Simulation summary

DFT (LDA) predicts that the (100) surface of beta-tin-type InSb [I-4m2] (11.6 Å film) has a work function of 4.5 eV. Experimentally, InSb (F-43m) has a work function of 4.77 eV (300 K, photoelectric emission).
DFT-r2SCAN predicts that an atomically thin sheet of ordered W0.5Mo0.5S2 has an ionization energy of 6.0 eV.
rev-vdW-DF2 gives In substituting for Pd in Ir2Pd [I4/mmm] (under -0.8% of biaxial strain in the (001) plane, 11.1% In) a density of states within about 0.4 eV of the Fermi level of 1.087 states/eV per atom.
DFT-PBE predicts that B2 LaMg [Pm-3m] has a Poisson's ratio (Hill average) of 0.244, a longitudinal speed of sound in a polycrystal of 3.786 km/s, a transverse speed of sound in a polycrystal of 2.204 km/s and an elastic Debye temperature of 231.2 K.
MACE-MPA-0+D3(BJ) (machine-learned potential) predicts that a neutral Y self-interstitial (Y_i) in YGaN2 [P-4m2, tetragonal] (32-atom host supercell, chemical potentials taken from the elemental phases) has a formation energy of -1.0 eV.
PET-OMat-S (machine-learned potential) predicts that Li2Zn [R3m, rhombohedral] has a formation energy of -0.1 eV/atom.
DFT-HSE06 gives a N substitutional on O (N_O) (site 2 of 3) in chromium trioxide [Ama2, orthorhombic] (dopant: N, 16.7%) (remark: doubtful) a calculated widest gap near the Fermi level of 2.071 eV, a calculated gap between filled and empty levels of 2.071 eV, a net spin moment of the cell of 1 μB and a largest spin moment on one atom of 0.841 μB. Experimentally, undoped CrO3 (Ama2) has an optical gap of 2.0 eV (crystalline).
DFT-PBEsol predicts that a neutral Cu vacancy in Ba2LaCu2TlO7 [Pmm2] (26-atom cell, from the pure elements) has a formation energy of 1.7 eV.
PET-OMAD-S (machine-learned potential) predicts that an ordered Sc0.5Al0.5N(11-20) slab [R3m, rhombohedral] (6.6 Å slab) has a surface energy of 1.5 J/m2.
DFT-PBE predicts that SrPbZrTiO6 [Pm, monoclinic] has a density of 6.314 g/cm³, a mean distance to the nearest neighbour of 2.062 Å, a lattice constant b of 4.055 Å, a lattice constant c of 8.070 Å, a β of the conventional cell of 90.06 ° and a mean distance from Pb to its 8 nearest neighbours of 2.771 Å.
MACE-MPA-0 (machine-learned potential) predicts that PtNi4 [C2/m, monoclinic] has a shear modulus (Hill average) of 88.17 GPa and a Young's modulus (Hill average) of 232.9 GPa.
DFT-PBEsol gives an ordered Sn0.5Ge0.25Si0.25(11-20) slab [P3m1, trigonal] (H-passivated thin film, t = 4.3 Å) a calculated band gap of 2.3 eV.